Computed values

formula	space group	theory	crystallographic density Dx [g/cm³]	energy relative to competing phases [meV per atom]	crystal binding energy relative to isolated atoms [eV per atom]	DOS at the Fermi level [per eV per atom]
Ta2CS2	No. 156	r2SCAN+rVV10	9.14	8	7.20	0.13